Relaxed structures from a DFT study of Fe on Hf's site in HfZrO4 (Pc)

They can include metastable forms and reference structures, such as a clean host or a free molecule. Learned potentials proposed many of the starting structures, and made any amorphous part.

A periodic cell (FeHf23O96Zr24, charge -2, net moment 4 μB), relaxed in HSE06:
144
Lattice="-5.2731 -10.1022 5.0861 -5.25 5.0511 -10.1482 5.2808 -5.0511 -10.1641" pbc="T T T"
Zr -0.134 -1.138 -17.812
O -1.401 -4.873 -16.492
O -1.383 0.194 -16.489
O -0.703 -2.191 -15.956
Hf -2.451 -6.242 -15.233
Hf 0.192 -3.866 -15.232
Hf -2.424 -1.173 -15.229
Fe -5.028 -8.843 -15.107
O -3.816 -5.232 -13.959
O -1.178 -4.863 -13.954
O -3.807 -0.175 -13.954
O -1.176 0.178 -13.96
O -1.915 -7.24 -13.432
O -4.548 -2.872 -13.412
O 0.703 -2.867 -13.432
O -1.923 -2.179 -13.419
O -4.533 -7.927 -13.273
Zr -2.801 -8.932 -12.688
Zr -5.408 -6.252 -12.67
Zr -0.152 -6.241 -12.689
Zr -2.777 -3.871 -12.686
Zr 2.496 -3.882 -12.681
Zr -0.138 -1.185 -12.69
Zr -2.784 1.195 -12.672
O 3.761 -4.985 -11.508
O -4.04 -10.294 -11.384
O -1.401 -9.923 -11.41
O -4.038 -5.238 -11.402
O 1.178 -5.225 -11.416
O -1.424 -4.875 -11.409
O -4.039 -0.19 -11.407
O -1.404 0.179 -11.418
O -0.711 -7.249 -10.871
O -3.344 -2.861 -10.873
O 1.902 -2.866 -10.88
O -5.969 -2.201 -10.875
O -0.719 -2.196 -10.886
O -3.319 -7.932 -10.815
O -5.966 -7.229 -10.833
O -3.327 2.165 -10.845
Hf 2.827 -6.213 -10.154
Hf 0.174 -3.877 -10.154
Hf -2.447 -1.176 -10.152
Hf -2.441 -11.28 -10.144
Hf -5.072 -8.923 -10.14
Hf 0.189 -8.939 -10.141
Hf -2.446 -6.238 -10.138
Hf -5.085 -3.882 -10.138
Hf -5.076 1.175 -10.129
O -3.82 -10.283 -8.871
O -1.183 -9.939 -8.871
O -3.819 -5.231 -8.874
O 1.416 -5.242 -8.893
O -6.446 -4.886 -8.873
O -1.196 -4.874 -8.879
O 4.019 -4.872 -8.888
O -3.814 -0.19 -8.875
O -6.442 0.167 -8.873
O -1.185 0.171 -8.897
O -1.933 -12.299 -8.362
O 3.352 -7.247 -8.353
O 0.715 -2.875 -8.353
O -7.166 -2.194 -8.351
O -1.915 -2.19 -8.357
O -4.56 -7.924 -8.321
O 0.707 -7.915 -8.344
O -7.194 -7.229 -8.321
O -1.92 -7.227 -8.325
O -4.546 -2.874 -8.34
O -4.563 2.167 -8.326
Zr -2.779 -8.923 -7.604
Zr 2.486 -8.915 -7.611
Zr -5.419 -6.234 -7.592
Zr -0.143 -6.23 -7.605
Zr -8.086 -3.862 -7.559
Zr -2.778 -3.867 -7.604
Zr 2.504 -3.886 -7.644
Zr -5.415 -1.191 -7.596
Zr -0.142 -1.186 -7.625
Zr -2.788 1.195 -7.607
Zr -0.162 -11.341 -7.55
O -1.407 0.174 -6.354
O -4.045 -10.283 -6.335
O 1.211 -10.25 -6.342
O -1.42 -9.883 -6.324
O -9.239 -5.289 -6.346
O -4.031 -5.235 -6.329
O 1.234 -5.226 -6.341
O -1.403 -4.862 -6.333
O -6.646 -4.845 -6.322
O -4.045 -0.18 -6.329
O -8.601 -2.788 -5.871
O -0.763 -12.273 -5.842
O -3.349 -7.901 -5.793
O 1.913 -7.895 -5.798
O -5.988 -7.24 -5.795
O -0.708 -7.23 -5.791
O -3.344 -2.855 -5.805
O 1.928 -2.858 -5.792
O -5.958 -2.181 -5.78
O -0.709 -2.197 -5.819
O -3.345 2.187 -5.79
Hf -2.423 -11.307 -5.076
Hf -5.086 -8.92 -5.071
Hf 0.174 -8.923 -5.074
Hf -7.751 -6.195 -5.07
Hf -2.446 -6.223 -5.067
Hf -5.083 -3.874 -5.065
Hf 0.195 -3.857 -5.062
Hf -2.441 -1.175 -5.067
O -3.835 -10.278 -3.809
O -1.195 -9.923 -3.805
O -3.82 -5.221 -3.802
O -6.461 -4.876 -3.802
O -1.185 -4.882 -3.806
O -3.824 -0.184 -3.8
O -1.186 0.178 -3.832
O -9.073 -5.295 -3.729
O -4.557 -7.917 -3.274
O -7.184 -7.247 -3.258
O -1.926 -7.238 -3.272
O -4.564 -2.87 -3.261
O 0.702 -2.863 -3.255
O -1.921 -2.207 -3.299
O -1.943 -12.263 -3.24
Zr -2.787 -8.929 -2.542
Zr -5.431 -6.238 -2.528
Zr -0.158 -6.238 -2.529
Zr -2.785 -3.854 -2.519
Zr -0.146 -1.14 -2.483
O -4.047 -10.289 -1.269
O -1.423 -9.913 -1.251
O -4.06 -5.239 -1.253
O -1.426 -4.883 -1.255
O -3.355 -7.906 -0.746
O -5.997 -7.253 -0.734
O -3.365 -2.856 -0.727
O -0.724 -2.221 -0.714
Hf -2.462 -11.275 0.018
Hf -5.089 -8.93 -0.005
Hf -2.464 -6.239 0.019
O -3.844 -10.267 1.257
O -3.81 -5.208 1.27
O -4.562 -7.901 1.758

A periodic cell (FeHf23O96Zr24, charge +1, net moment 5 μB), relaxed in HSE06:
144
Lattice="-5.2731 -10.1022 5.0861 -5.25 5.0511 -10.1482 5.2808 -5.0511 -10.1641" pbc="T T T"
Zr -0.136 -1.187 -17.76
O -1.398 -4.867 -16.51
O -1.447 0.159 -16.473
O -0.692 -2.2 -15.958
Hf -2.43 -6.226 -15.235
Hf 0.189 -3.875 -15.227
Hf -2.416 -1.212 -15.19
O -3.807 -5.239 -13.965
O -1.177 -4.887 -13.973
O -3.689 -0.204 -13.863
O -1.128 0.158 -13.937
O -4.552 -7.917 -13.415
O -1.904 -7.251 -13.447
O -4.52 -2.863 -13.446
O 0.736 -2.872 -13.428
O -1.874 -2.217 -13.423
Zr -2.775 -8.908 -12.668
Zr -5.417 -6.244 -12.673
Zr -0.15 -6.235 -12.677
Zr -2.774 -3.884 -12.689
Zr 2.497 -3.853 -12.67
Zr -0.111 -1.201 -12.669
Zr -2.696 1.181 -12.629
O -4.055 -10.286 -11.397
O -1.415 -9.938 -11.412
O -4.053 -5.233 -11.416
O 1.228 -5.24 -11.381
O -1.407 -4.877 -11.43
O 3.865 -4.881 -11.415
O -4.022 -0.179 -11.375
O -1.388 0.16 -11.39
O -3.372 -7.897 -10.893
O -6.047 -7.282 -10.886
O -0.73 -7.269 -10.917
O -3.34 -2.861 -10.88
O 1.923 -2.851 -10.889
O -5.976 -2.194 -10.894
O -0.705 -2.201 -10.859
O -3.367 2.224 -10.911
Hf -2.445 -6.231 -10.156
Hf -5.085 -3.864 -10.151
Hf -2.446 -11.286 -10.141
Hf -5.08 -8.928 -10.128
Hf 0.18 -8.922 -10.136
Hf 2.815 -6.225 -10.131
Hf 0.187 -3.875 -10.14
Hf -2.45 -1.193 -10.129
Hf -5.07 1.181 -10.139
O -3.795 -10.278 -8.87
O -1.175 -9.948 -8.884
O -3.834 -5.244 -8.89
O -6.467 -4.88 -8.883
O -1.186 -4.878 -8.926
O 4.071 -4.869 -8.877
O -3.807 -0.168 -8.858
O -6.454 0.172 -8.915
O -1.177 0.194 -8.884
O 1.451 -5.233 -8.811
O -1.909 -12.3 -8.351
O 0.713 -7.914 -8.361
O -1.903 -7.264 -8.401
O 3.361 -7.245 -8.362
O -4.56 -2.858 -8.363
O 0.729 -2.851 -8.356
O -7.188 -2.183 -8.356
O -4.55 -7.916 -8.349
O -7.189 -7.239 -8.342
O -1.893 -2.183 -8.325
O -4.536 2.191 -8.347
Zr -0.129 -1.157 -7.68
Zr -0.141 -11.294 -7.606
Zr -2.765 -8.913 -7.606
Zr 2.47 -8.916 -7.63
Zr -5.416 -6.233 -7.597
Zr -0.188 -6.22 -7.572
Zr -8.052 -3.853 -7.585
Zr -2.792 -3.891 -7.632
Zr 2.454 -3.864 -7.573
Zr -5.417 -1.181 -7.615
Zr -2.771 1.189 -7.586
O -1.574 -5.024 -6.484
O -4.034 -10.281 -6.317
O 1.225 -10.279 -6.345
O -1.412 -9.938 -6.335
O -9.325 -5.226 -6.308
O -4.116 -5.203 -6.325
O -6.705 -4.872 -6.324
O -4.052 -0.185 -6.313
O -1.401 0.093 -6.326
O 1.106 -5.149 -6.202
O -0.725 -12.304 -5.792
O -3.362 -7.884 -5.824
O 1.905 -7.88 -5.837
O -6.012 -7.27 -5.819
O -0.737 -7.3 -5.831
O -8.624 -2.845 -5.798
O -3.266 -2.848 -5.808
O -0.703 -2.365 -5.78
O -5.965 -2.2 -5.816
O -3.342 2.18 -5.794
O 1.814 -2.895 -5.671
Hf 0.178 -13.973 -5.056
Hf -2.451 -11.281 -5.063
Hf -5.07 -8.907 -5.072
Hf 0.183 -8.936 -5.082
Hf -7.719 -6.219 -5.054
Hf -2.438 -6.218 -5.093
Hf -5.081 -3.865 -5.054
Hf -2.504 -1.152 -5.024
Fe 0.475 -3.922 -4.854
O -0.962 -4.864 -3.99
O -3.824 -10.262 -3.791
O -1.193 -9.926 -3.801
O -9.08 -5.217 -3.781
O -3.744 -5.178 -3.801
O -6.42 -4.888 -3.8
O -3.828 -0.167 -3.779
O -1.188 0.166 -3.801
O -4.529 -7.894 -3.284
O -7.182 -7.244 -3.268
O -1.895 -7.192 -3.265
O 0.7 -2.916 -3.319
O -4.542 -2.836 -3.284
O -1.957 -12.291 -3.238
O -1.919 -2.16 -3.247
Zr -0.103 -6.223 -2.557
Zr -2.764 -8.881 -2.53
Zr -5.411 -6.237 -2.512
Zr -2.783 -3.818 -2.508
Zr -0.166 -1.176 -2.507
O -1.426 -9.917 -1.254
O -4.055 -5.229 -1.251
O -1.405 -4.872 -1.331
O -4.066 -10.339 -1.235
O -3.361 -7.922 -0.73
O -6.001 -7.283 -0.743
O -3.365 -2.852 -0.723
O -0.741 -2.205 -0.731
Hf -2.453 -11.248 0.039
Hf -5.092 -8.935 0.019
Hf -2.451 -6.225 -0.018
O -3.845 -10.292 1.299
O -3.83 -5.237 1.269
O -4.572 -7.927 1.803

A periodic cell (FeHf23O96Zr24, charge +1, net moment 5 μB), relaxed in HSE06:
144
Lattice="-5.2731 -10.1022 5.0861 -5.25 5.0511 -10.1482 5.2808 -5.0511 -10.1641" pbc="T T T"
Zr -0.152 -1.119 -17.799
O -1.384 -4.81 -16.489
O -1.349 0.211 -16.498
O -3.067 -2.484 -15.859
O -0.872 -2.166 -15.792
Hf -2.43 -6.204 -15.222
Hf 0.224 -3.949 -15.205
Fe -2.236 -1.151 -14.94
O -3.657 -0.239 -14.104
O -3.824 -5.241 -13.959
O -1.166 0.094 -13.989
O -1.187 -4.877 -13.949
O -4.539 -7.934 -13.418
O -1.913 -7.24 -13.44
O -4.533 -2.894 -13.408
O 0.734 -2.889 -13.44
O -1.887 -2.173 -13.253
Zr -2.763 -8.921 -12.685
Zr -5.411 -6.268 -12.663
Zr -0.142 -6.253 -12.675
Zr -2.777 -3.885 -12.652
Zr 2.512 -3.876 -12.707
Zr -2.755 1.179 -12.703
Zr -0.087 -1.231 -12.628
O -4.026 -0.18 -11.47
O -4.034 -10.309 -11.41
O -1.404 -9.916 -11.4
O -4.03 -5.24 -11.404
O 1.253 -5.241 -11.449
O -1.392 -4.877 -11.404
O 3.884 -4.863 -11.439
O -1.38 0.194 -11.431
O -3.342 -7.914 -10.886
O -5.959 -7.227 -10.856
O -0.704 -7.249 -10.876
O -3.347 -2.865 -10.851
O 1.93 -2.852 -10.931
O -5.98 -2.2 -10.881
O -3.34 2.193 -10.887
O -0.681 -2.182 -10.828
Hf -5.066 -8.926 -10.171
Hf 2.828 -6.218 -10.181
Hf -2.432 -1.177 -10.162
Hf -5.068 1.184 -10.165
Hf -2.443 -11.281 -10.141
Hf 0.193 -8.924 -10.141
Hf -2.444 -6.23 -10.136
Hf -5.081 -3.886 -10.14
Hf 0.21 -3.888 -10.145
O -3.812 -10.285 -8.875
O -1.17 -9.93 -8.869
O -3.825 -5.236 -8.876
O 1.461 -5.23 -8.933
O -6.458 -4.871 -8.867
O -1.19 -4.863 -8.885
O 4.083 -4.869 -8.92
O -3.83 -0.165 -8.915
O -6.465 0.194 -8.885
O -1.194 0.19 -8.897
O -1.923 -7.245 -8.354
O 3.378 -7.222 -8.373
O 0.734 -2.832 -8.402
O -1.898 -12.286 -8.348
O -4.577 -7.947 -8.337
O 0.76 -7.912 -8.33
O -7.179 -7.248 -8.345
O -4.567 -2.869 -8.341
O -7.185 -2.17 -8.344
O -1.937 -2.167 -8.343
O -4.577 2.196 -8.332
Zr 2.532 -8.913 -7.692
Zr -0.136 -11.272 -7.585
Zr -2.781 -8.92 -7.605
Zr -5.41 -6.237 -7.599
Zr -0.14 -6.216 -7.619
Zr -8.05 -3.86 -7.606
Zr -2.787 -3.865 -7.605
Zr 2.476 -3.895 -7.569
Zr -5.412 -1.193 -7.616
Zr -0.149 -1.185 -7.636
Zr -2.799 1.195 -7.621
O 1.072 -5.056 -6.485
O -4.035 -0.195 -6.353
O -4.031 -10.278 -6.311
O 1.245 -10.089 -6.329
O -1.424 -9.927 -6.314
O -9.301 -5.218 -6.327
O -4.071 -5.226 -6.328
O -6.688 -4.851 -6.322
O -1.476 -4.897 -6.331
O -1.427 0.195 -6.342
O -0.701 -12.268 -5.791
O -3.332 -7.897 -5.81
O -0.618 -7.252 -5.795
O -5.983 -7.234 -5.792
O -3.362 -2.855 -5.802
O -8.638 -2.791 -5.826
O 1.92 -2.822 -5.803
O -5.984 -2.166 -5.795
O -0.725 -2.205 -5.839
O -3.442 2.224 -5.804
Hf 0.188 -13.963 -5.088
Hf -5.084 -8.913 -5.067
Hf -7.715 -6.228 -5.067
Hf -2.45 -6.229 -5.061
Hf -5.087 -3.865 -5.067
Hf 0.178 -3.869 -5.11
Hf -2.438 -1.19 -5.095
Hf -2.47 -11.302 -5.049
Hf 0.102 -8.954 -4.994
O -3.83 -10.26 -3.798
O -1.208 -9.938 -3.793
O -9.102 -5.225 -3.799
O -3.798 -5.216 -3.805
O -6.456 -4.875 -3.793
O -1.13 -4.913 -3.809
O -3.834 -0.188 -3.833
O -1.194 0.159 -3.814
O -1.924 -12.289 -3.257
O -4.559 -7.899 -3.273
O -1.909 -7.265 -3.283
O -7.204 -7.228 -3.261
O -4.555 -2.871 -3.255
O 0.722 -2.923 -3.268
O -1.907 -2.2 -3.292
Zr -2.809 -8.919 -2.512
Zr -0.15 -6.273 -2.528
Zr -5.427 -6.234 -2.519
Zr -2.774 -3.864 -2.523
Zr -0.137 -1.204 -2.542
O -4.068 -10.274 -1.254
O -1.421 -9.915 -1.256
O -1.414 -4.879 -1.263
O -4.056 -5.234 -1.249
O -0.718 -2.197 -0.751
O -3.375 -7.901 -0.723
O -6.023 -7.261 -0.733
O -3.347 -2.865 -0.715
Hf -2.46 -11.271 0.008
Hf -5.109 -8.926 0.012
Hf -2.464 -6.234 -0.004
O -3.84 -10.285 1.278
O -3.822 -5.231 1.279
O -4.573 -7.906 1.809

A periodic cell (FeHf23O96Zr24, charge +2, net moment 4 μB), relaxed in HSE06:
144
Lattice="-5.2731 -10.1022 5.0861 -5.25 5.0511 -10.1482 5.2808 -5.0511 -10.1641" pbc="T T T"
Zr -0.143 -1.191 -17.762
O -1.391 -4.86 -16.514
O -1.463 0.152 -16.474
O -0.716 -2.212 -15.965
Hf -2.402 -6.248 -15.241
Hf 0.187 -3.879 -15.231
Hf -2.424 -1.219 -15.189
O -3.795 -5.26 -13.956
O -1.177 -4.889 -13.975
O -3.692 -0.21 -13.865
O -1.134 0.154 -13.944
O -4.523 -2.873 -13.459
O -4.557 -7.925 -13.411
O -1.898 -7.258 -13.446
O 0.735 -2.869 -13.429
O -1.873 -2.216 -13.424
Zr -2.779 -8.914 -12.673
Zr -0.151 -6.225 -12.674
Zr -2.767 -3.873 -12.677
Zr 2.499 -3.853 -12.68
Zr -0.107 -1.194 -12.675
Zr -5.42 -6.271 -12.641
Zr -2.697 1.175 -12.634
O -4.064 -10.288 -11.4
O -1.423 -9.935 -11.406
O -4.053 -5.233 -11.407
O 1.236 -5.227 -11.388
O -1.409 -4.872 -11.434
O 3.873 -4.87 -11.42
O -4.02 -0.18 -11.378
O -1.378 0.168 -11.395
O -3.379 -7.895 -10.891
O -6.058 -7.295 -10.882
O -0.731 -7.254 -10.902
O -3.341 -2.856 -10.883
O 1.93 -2.836 -10.893
O -5.982 -2.199 -10.898
O -0.704 -2.188 -10.87
O -3.358 2.223 -10.914
Hf -2.457 -6.228 -10.163
Hf 0.196 -3.849 -10.163
Hf -2.452 -11.292 -10.148
Hf -5.084 -8.937 -10.128
Hf 0.167 -8.917 -10.13
Hf 2.827 -6.213 -10.139
Hf -5.088 -3.862 -10.144
Hf -2.449 -1.184 -10.134
Hf -5.067 1.184 -10.145
O -1.19 -4.853 -8.95
O -3.805 -10.286 -8.879
O -1.186 -9.945 -8.88
O -3.832 -5.245 -8.877
O -6.469 -4.882 -8.88
O 4.067 -4.869 -8.881
O -3.806 -0.165 -8.863
O -6.458 0.177 -8.924
O -1.162 0.199 -8.896
O 1.442 -5.227 -8.825
O 0.709 -7.904 -8.352
O -1.881 -7.259 -8.391
O 3.352 -7.242 -8.366
O -4.558 -2.857 -8.361
O 0.726 -2.853 -8.362
O -7.188 -2.181 -8.358
O -4.541 2.191 -8.352
O -1.906 -12.291 -8.347
O -4.539 -7.92 -8.343
O -7.184 -7.24 -8.337
O -1.894 -2.176 -8.328
Zr -0.175 -6.166 -7.675
Zr -0.127 -1.157 -7.681
Zr -0.136 -11.303 -7.62
Zr -2.763 -8.922 -7.634
Zr 2.471 -8.913 -7.634
Zr -5.415 -6.231 -7.595
Zr -8.048 -3.856 -7.585
Zr -2.794 -3.879 -7.627
Zr 2.456 -3.859 -7.575
Zr -5.416 -1.171 -7.628
Zr -2.773 1.19 -7.588
O -1.582 -5.074 -6.511
O -4.007 -10.261 -6.325
O 1.267 -10.329 -6.344
O -1.364 -9.886 -6.321
O -9.324 -5.232 -6.312
O -4.122 -5.197 -6.302
O -6.702 -4.876 -6.322
O -4.049 -0.191 -6.317
O -1.4 0.095 -6.333
O 1.065 -5.191 -6.202
O -0.714 -12.282 -5.791
O -3.263 -7.863 -5.828
O 1.849 -7.886 -5.827
O -5.976 -7.266 -5.81
O -0.74 -7.342 -5.811
O -8.612 -2.865 -5.788
O -3.255 -2.859 -5.8
O -0.705 -2.37 -5.786
O -5.958 -2.197 -5.824
O -3.351 2.181 -5.8
O 1.812 -2.915 -5.678
Hf 0.182 -13.974 -5.061
Hf -2.44 -11.273 -5.062
Hf -5.055 -8.908 -5.066
Hf -7.717 -6.221 -5.053
Hf -2.5 -6.145 -5.056
Hf 0.247 -9.072 -5.039
Hf -5.096 -3.854 -5.042
Hf -2.503 -1.149 -5.029
Fe 0.47 -3.932 -4.859
O -0.957 -4.889 -4.02
O -3.81 -10.253 -3.792
O -1.18 -9.951 -3.78
O -9.083 -5.222 -3.787
O -3.761 -5.151 -3.775
O -6.425 -4.888 -3.794
O -3.828 -0.164 -3.784
O -1.191 0.169 -3.806
O -4.516 -7.878 -3.299
O -7.181 -7.244 -3.266
O -1.9 -7.18 -3.267
O 0.696 -2.921 -3.33
O -4.545 -2.822 -3.28
O -1.961 -12.301 -3.242
O -1.919 -2.158 -3.248
Zr -0.105 -6.232 -2.553
Zr -2.755 -8.871 -2.523
Zr -5.418 -6.238 -2.501
Zr -2.795 -3.787 -2.474
Zr -0.162 -1.174 -2.514
O -1.406 -4.872 -1.34
O -4.066 -10.345 -1.234
O -1.431 -9.924 -1.243
O -4.064 -5.221 -1.238
O -3.367 -7.918 -0.736
O -6.006 -7.284 -0.741
O -3.376 -2.84 -0.712
O -0.747 -2.206 -0.74
Hf -2.463 -11.253 0.045
Hf -5.092 -8.94 0.014
Hf -2.455 -6.221 -0.019
O -3.848 -10.293 1.298
O -3.836 -5.227 1.274
O -4.569 -7.927 1.801

A periodic cell (FeHf23O96Zr24, net moment 6 μB), relaxed in HSE06:
144
Lattice="-5.2731 -10.1022 5.0861 -5.25 5.0511 -10.1482 5.2808 -5.0511 -10.1641" pbc="T T T"
Zr -0.135 -1.181 -17.767
O -1.396 -4.873 -16.498
O -1.396 0.186 -16.486
O -0.699 -2.19 -15.961
Hf -2.433 -6.229 -15.229
Hf 0.183 -3.863 -15.227
Hf -2.44 -1.177 -15.226
O -3.806 -5.238 -13.96
O -1.176 -4.883 -13.967
O -1.17 0.172 -13.958
O -3.782 -0.197 -13.919
O -4.544 -7.922 -13.419
O -1.903 -7.246 -13.436
O -4.542 -2.872 -13.419
O 0.723 -2.866 -13.426
O -1.903 -2.193 -13.422
Zr -2.771 -8.917 -12.678
Zr -5.414 -6.245 -12.675
Zr -0.144 -6.243 -12.684
Zr -2.777 -3.868 -12.686
Zr 2.501 -3.854 -12.676
Zr -0.137 -1.185 -12.683
Zr -2.764 1.191 -12.67
O -4.032 -10.292 -11.406
O -1.398 -9.931 -11.417
O -4.047 -5.232 -11.413
O 1.231 -5.239 -11.41
O -1.404 -4.877 -11.426
O 3.864 -4.87 -11.416
O -4.029 -0.189 -11.39
O -1.398 0.178 -11.408
O -3.351 -7.907 -10.887
O -5.997 -7.261 -10.873
O -0.713 -7.26 -10.902
O -3.334 -2.864 -10.866
O 1.925 -2.852 -10.898
O -5.977 -2.198 -10.88
O -0.708 -2.193 -10.873
O -3.336 2.195 -10.864
Hf -2.44 -6.234 -10.152
Hf 0.19 -3.879 -10.159
Hf -2.44 -11.279 -10.147
Hf -5.076 -8.932 -10.139
Hf 0.202 -8.921 -10.146
Hf 2.821 -6.227 -10.146
Hf -5.082 -3.871 -10.145
Hf -2.447 -1.18 -10.145
Hf -5.067 1.177 -10.136
O -3.808 -10.278 -8.879
O -1.175 -9.939 -8.89
O -3.822 -5.242 -8.888
O 1.446 -5.22 -8.869
O -6.451 -4.873 -8.876
O -1.183 -4.873 -8.912
O 4.081 -4.878 -8.888
O -3.805 -0.175 -8.862
O -6.446 0.172 -8.887
O -1.177 0.189 -8.892
O -1.911 -12.293 -8.352
O -1.908 -7.248 -8.374
O 0.722 -2.851 -8.384
O -4.551 -7.92 -8.344
O 0.717 -7.916 -8.35
O -7.18 -7.234 -8.339
O 3.35 -7.236 -8.349
O -4.548 -2.865 -8.347
O -7.183 -2.184 -8.34
O -1.893 -2.18 -8.325
O -4.543 2.179 -8.328
Zr -0.121 -1.162 -7.684
Zr -0.141 -11.288 -7.609
Zr -2.77 -8.909 -7.607
Zr 2.479 -8.914 -7.614
Zr -5.411 -6.232 -7.606
Zr -0.147 -6.21 -7.579
Zr -8.044 -3.867 -7.596
Zr -2.768 -3.891 -7.627
Zr 2.448 -3.862 -7.573
Zr -5.409 -1.186 -7.606
Zr -2.773 1.186 -7.588
O -1.479 -4.948 -6.416
O -4.039 -10.282 -6.329
O 1.224 -10.289 -6.342
O -1.409 -9.931 -6.338
O -9.307 -5.235 -6.317
O -4.069 -5.207 -6.336
O 1.226 -5.242 -6.297
O -6.683 -4.868 -6.327
O -4.053 -0.18 -6.314
O -1.409 0.092 -6.333
O -0.718 -12.304 -5.801
O -3.351 -7.893 -5.813
O 1.925 -7.92 -5.8
O -0.716 -7.27 -5.806
O -5.985 -7.244 -5.802
O -8.612 -2.855 -5.793
O -3.26 -2.849 -5.799
O 1.849 -2.84 -5.784
O -0.693 -2.362 -5.777
O -5.957 -2.198 -5.799
O -3.339 2.18 -5.787
Hf 0.179 -13.982 -5.067
Hf -2.445 -11.285 -5.067
Hf -5.073 -8.908 -5.082
Hf 0.185 -8.93 -5.071
Hf -7.714 -6.226 -5.058
Hf -2.431 -6.208 -5.082
Hf -5.079 -3.877 -5.062
Hf -2.502 -1.146 -5.018
Fe 0.338 -3.961 -4.924
O -1.15 -4.867 -3.857
O -3.826 -10.275 -3.803
O -1.194 -9.929 -3.805
O -9.084 -5.226 -3.789
O -3.808 -5.22 -3.807
O -6.441 -4.878 -3.803
O -3.832 -0.163 -3.789
O -1.187 0.165 -3.811
O -1.937 -12.29 -3.258
O -4.551 -7.917 -3.272
O -7.188 -7.236 -3.257
O -1.919 -7.227 -3.264
O -4.538 -2.853 -3.287
O 0.716 -2.879 -3.24
O -1.935 -2.157 -3.237
Zr -0.148 -6.219 -2.551
Zr -2.778 -8.901 -2.525
Zr -5.411 -6.238 -2.523
Zr -2.761 -3.866 -2.543
Zr -0.148 -1.206 -2.518
O -4.083 -10.307 -1.25
O -1.434 -9.929 -1.256
O -4.042 -5.237 -1.256
O -1.407 -4.869 -1.275
O -3.357 -7.917 -0.721
O -5.998 -7.275 -0.737
O -3.349 -2.86 -0.723
O -0.719 -2.194 -0.704
Hf -2.469 -11.289 0.017
Hf -5.091 -8.931 0.019
Hf -2.451 -6.228 0.001
O -3.834 -10.282 1.279
O -3.828 -5.232 1.274
O -4.567 -7.922 1.808
